Simulation summary

When Ga4SeS2Te3 (space group #8) is calculated with PBE+D3 (remark: doubtful: it includes the strain energy of another functional's geometry), the excess enthalpy over a mechanical mixture of Cm Ga4Se3Te3 and Cm Ga4S3Te3 is 23.5 meV per atom. We ran SevenNet-0 (machine-learned potential) on Ga4Se2STe3 (space group Cm) (remark: doubtful: it includes the strain energy of another functional's geometry) and found that its excess enthalpy over a mechanical mixture of Cm Ga4Se3Te3 and Cm Ga4S3Te3 is -16.61 meV per atom.